ordered MoS1.5Se0.5, nanosheet, biaxial strain ε∥ = +0.5% by DFT (PBEsol) (remark: doubtful) -> direction-averaged hole mass mh (harmonic mean) 0.580 m_e
ordered AlTe0.25Se0.375S0.375 (Cm, monoclinic) by PBEsol+D3(BJ) -> direction-averaged hole mass mh (harmonic mean) 0.659 m_e
ordered W0.5Mo0.5Se2 (P-3m1, trigonal) by DFT (LDA) -> direction-averaged hole mass mh (harmonic mean) 1.016 m_e
hafnium silicate (HfSiO4) (I41md, tetragonal) by DFT (PBE) -> direction-averaged hole mass mh (harmonic mean) 1.804 m_e
BaSrZr2O6 (P4/mmm), +2.4% biaxial strain in the (001) plane by DFT (r2SCAN) (remark: doubtful) -> direction-averaged hole mass mh (harmonic mean) 1.331 m_e
TiWO5 (Pm, monoclinic), -2% (001) biaxial strain by optB88-vdW -> direction-averaged hole mass mh (harmonic mean) 1.830 m_e
ordered GeSe0.75S0.25 (P-1, triclinic) by rev-vdW-DF2 -> direction-averaged hole mass mh (harmonic mean) 0.400 m_e, energy relative to the ordered Pm structure -0.556 meV/atom
ordered In0.5GaAl0.5O3 (Cm, monoclinic) by PBE+D4 -> direction-averaged hole mass mh (harmonic mean) 5.665 m_e
TlAsI4 (Cmmm, orthorhombic) by DFT (PBE) -> direction-averaged hole mass mh (harmonic mean) 0.269 m_e
BaCa2Sn3O9 (P4/mmm, tetragonal) by optB88-vdW -> direction-averaged hole mass mh (harmonic mean) 1.579 m_e
PbSn3O4 (Cm) by rev-vdW-DF2 -> direction-averaged hole mass mh (harmonic mean) 1.106 m_e
CsInTi2O6 (P4/mmm, tetragonal) by DFT (PBE) (remark: doubtful) -> direction-averaged hole mass mh (harmonic mean) 1.451 m_e
cubic lead titanate (Pm-3m, cubic) by DFT (PBEsol) -> direction-averaged hole mass mh (harmonic mean) 0.426 m_e
magnesium orthosilicate (Mg2SiO4) (P-3m1, trigonal), -1% uniaxial deformation along [0001] by DFT (LDA) -> direction-averaged hole mass mh (harmonic mean) 3.174 m_e, strain energy per atom 1.119 meV/atom, σ (uniaxial, tension positive) -3.325 GPa
ordered HfSn0.5Si0.5O4 (I-4m2, tetragonal), +1.2% uniaxial deformation along [110] by DFT (PBE) (remark: doubtful) -> direction-averaged hole mass mh (harmonic mean) 3.700 m_e
ordered Al1.5Ga0.5O3 (R3, rhombohedral) by DFT (PBE) -> direction-averaged hole mass mh (harmonic mean) 1.814 m_e